Relaxed structures from a DFT study of the reaction O-Ta(NMe2)4* + H2O → O-Ta(NMe2)3(OH)* + HNMe2 (co-reactant's ligand exchange; following O-H* + Ta(NMe2)5 → O-Ta(NMe2)4* + HNMe2; the grafted Ta is bonded to one O of the surface) on hydroxylated α-Al2O3(0001), with 15.3 bridging OH per nm²

They can include metastable forms, forms that only their symmetry keeps from distorting, and reference structures, such as a clean host or a free molecule. Many lattices were held, and may come from another functional. Learned potentials proposed many of the starting structures, and made any amorphous part.

A slab (49 Al, 6 C, 39 H, 3 N, 85 O and 1 Ta atoms), relaxed in r2SCAN+rVV10 with the first 35 atoms held:
183
Lattice="12.5758 0 0 -6.2879 10.891 0 0 0 25" pbc="T T F"
Al 0.001 0 6
Al 8.085 1.556 6
Al 3.594 3.112 6
Al -0.897 4.668 6
Al 7.187 6.224 6
Al 2.696 7.78 6
Al -1.796 9.335 6
O 11.002 0.59 6.137
O 1.299 1.069 6.137
O 3.871 1.453 6.137
O 6.511 2.146 6.137
O 9.383 2.625 6.137
O -0.621 3.009 6.137
O 2.019 3.702 6.137
O 4.892 4.181 6.137
O 7.464 4.565 6.137
O -2.472 5.258 6.137
O 0.401 5.737 6.137
O 2.972 6.121 6.137
O 5.612 6.814 6.137
O -4.091 7.293 6.137
O -1.519 7.677 6.137
O 1.121 8.369 6.137
O 3.994 8.848 6.137
O 6.565 9.233 6.137
O -3.37 9.925 6.137
O -0.498 10.404 6.137
O 2.074 10.788 6.137
Al 5.39 1.038 7.002
Al 0.899 2.594 7.002
Al 8.984 4.149 7.002
Al 4.492 5.705 7.002
Al 0.001 7.261 7.002
Al -4.49 8.817 7.002
Al 3.594 10.373 7.002
Al 2.696 0.519 7.281
Al 10.78 2.074 7.279
Al 6.29 3.63 7.278
Al 1.798 5.187 7.279
Al -2.695 6.743 7.276
Al 5.39 8.299 7.28
Al 0.9 9.855 7.277
O 4.277 0.068 8.278
O 6.788 0.559 8.274
O 9.6 0.931 8.275
O -0.214 1.624 8.28
O 2.295 2.124 8.291
O 5.109 2.491 8.279
O 7.869 3.177 8.276
O 10.381 3.67 8.273
O 0.621 4.043 8.286
O 3.375 4.728 8.284
O 5.884 5.223 8.278
O 8.698 5.599 8.273
O -1.115 6.29 8.273
O 1.4 6.779 8.277
O 4.204 7.15 8.279
O 6.971 7.846 8.275
O -3.092 8.34 8.273
O -0.282 8.71 8.274
O 2.48 9.401 8.274
O 4.992 9.894 8.275
O -4.772 10.27 8.277
Al 8.087 1.552 9.149
Al -0.902 4.667 9.142
Al 7.185 6.221 9.144
Al -1.793 9.335 9.147
Al 0.001 0.001 9.151
Al 3.604 3.11 9.159
Al 2.694 7.781 9.151
Al 5.393 1.037 9.609
Al 0.898 2.598 9.616
Al 8.972 4.147 9.605
Al 4.488 5.704 9.605
Al -0.001 7.265 9.6
Al -4.491 8.818 9.604
Al 3.592 10.368 9.607
O 0.194 5.628 10.445
O 1.315 8.251 10.448
O 8.362 0.12 10.454
O 11.188 0.473 10.462
O 1.113 0.967 10.465
O 3.866 1.679 10.451
O 6.696 2.034 10.46
O 9.197 2.517 10.455
O -0.625 3.231 10.464
O 2.202 3.606 10.53
O 4.682 4.086 10.487
O 7.456 4.79 10.454
O -2.296 5.144 10.456
O 2.97 6.307 10.478
O 5.8 6.707 10.452
O 8.307 7.186 10.45
O -1.516 7.901 10.455
O 3.809 8.731 10.452
O 6.568 9.461 10.454
O -3.18 9.811 10.458
O -0.677 10.295 10.459
Al 2.699 0.508 11.372
Al 10.772 2.063 11.381
Al 6.287 3.63 11.401
Al 1.743 5.202 11.38
Al -2.69 6.746 11.38
Al 5.401 8.304 11.385
Al 0.917 9.841 11.38
Al 12.554 0.01 11.725
Al 8.057 1.577 11.716
Al 3.59 3.118 11.737
Al -0.949 4.68 11.702
Al 7.189 6.248 11.703
Al 2.699 7.776 11.721
Al -1.805 9.354 11.714
H 4.5 6.397 12.476
O 1.558 6.646 12.549
O 6.951 0.428 12.606
H 4.833 0.603 12.645
O 9.6 1.098 12.56
O -0.427 1.539 12.617
O 2.473 1.962 12.61
H 0.32 2.161 12.608
O 5.134 2.653 12.552
O 7.664 3.104 12.608
O 10.521 3.547 12.603
H 8.414 3.723 12.643
O 0.587 4.237 12.592
O 6.018 5.148 12.555
O 8.717 5.765 12.554
O -1.318 6.211 12.609
H -0.565 6.829 12.607
O 4.252 7.333 12.584
O 6.786 7.768 12.6
O -2.934 8.224 12.597
H 7.537 8.386 12.633
O -0.266 8.871 12.564
O 2.29 9.303 12.603
O 5.126 9.769 12.584
H 3.051 9.91 12.64
O -4.763 10.427 12.555
O -2.206 10.873 12.617
O 3.17 4.533 12.9
H 7.363 0.145 13.428
H 2.913 1.613 13.392
H -1.651 3.268 13.429
H -2.55 7.94 13.431
H 5.422 9.429 13.434
H 9.753 1.363 13.467
H 5.247 2.967 13.471
H 0.626 4.662 13.453
H 6.241 4.951 13.47
H 8.861 6.01 13.469
H 1.767 6.487 13.502
H -0.117 9.165 13.464
H -4.598 10.66 13.47
H 4.758 6.804 14.335
H 1.118 2.476 14.421
Ta 3.442 4.75 14.744
H -0.032 6.594 15.045
H 1.62 8.293 15.01
H 5.678 1.509 15.115
H 7.16 3.391 15.099
O 4.743 6.138 15.055
N 2.048 6.234 15.244
H 3.327 7.923 15.247
N 5.051 3.524 15.281
H 3.939 1.72 15.357
C 1.304 2.511 15.492
H 0.39 4.932 15.492
H 6.526 5.013 15.515
C 2.322 7.636 15.545
C 4.918 2.114 15.634
C 0.665 5.978 15.634
C 6.397 3.941 15.67
H 1.614 1.505 15.827
N 2.303 3.501 15.817
H 0.353 2.728 16.007
H 2.207 7.83 16.623
H 5.057 1.954 16.715
H 6.573 3.737 16.739
H 0.496 6.225 16.694
C 2.477 3.637 17.249
H 3.262 4.367 17.484
H 2.764 2.681 17.71
H 1.549 3.979 17.733
